Calculated properties

crystal, case, method, remark, log10 of the rate constant of the reaction from the adsorbed state in s⁻¹ (400 °C)
a-Al2O3 (7.2 OH/nm²), "reaction O-[C3H9Si]* + MoO2Cl2 → O-MoOCl2(O[C3H9Si])* at a full inhibitor layer of chlorotrimethylsilane (bound by SiMe3Cl + H* → SiC3H9* + HCl; 2.7 per nm²), 10 Pa gas pressure, 1.11 nm² cell", transition-state theory on HSE06-D3(BJ)//r2SCAN+rVV10, not checked against measurements; one patch of a glass that a learned potential made; the slab has a lower form; with estimated vibrations, 1.3